| Crystal | Space group | System | Functional | Remark | Result |
|---|---|---|---|---|---|
| Zr₂Pd₉Ge | P4/mmm | Nb_Zr, 1 in every 4 substituted | r2SCAN+rVV10+SOC | - | substitutional energy 1.90 eV |
| AgSn₂As₃ | Cc | C_As (site 1 of 3), 1 in every 18 substituted | HSE | doubtful: it includes the strain energy of another functional's geometry | substitutional energy 3.15 eV |
| LuVO3 | Pnma | (100) surface, 8.3 Å film | r²SCAN | - | magnetic moment per atom 0.40 Bohr magnetons per atom |
| TaMo2Si4 | Amm2 | - | GGA-PBEsol | - | calculated bandgap energy 0.00 eV |
| NaBa₃Ru₂O₉ | P-3m1 | - | PBEsol+DMFT | - | largest persistent d-electron local moment in the paramagnet 1.432 μB; largest equal-time local magnetic moment of any d shell 2.124 μB |
| MnRu2As | Fm-3m | (110) surface, 6.3 Å film | DFT-LDA | - | work function φ 4.79 eV |
| CrMnPd₆ | P4/mmm | Co_Cr, 1 in every 4 substituted | GGA-PBEsol | - | average DOS within approximately ±0.4 eV of the Fermi level 1.181 states/eV per atom; DOS spin polarization near EF 20.62 %; total spin moment per cell 28.64 μB; largest local magnetic moment (spin contribution) 3.929 μB |
| Sn3Ge2Si3 | P3m1 | neutral Si-on-Ge antisite (next to 4 Si), 32-atom cell, from the pure elements | GGA-PBEsol | - | formation energy E_f 0.07 eV |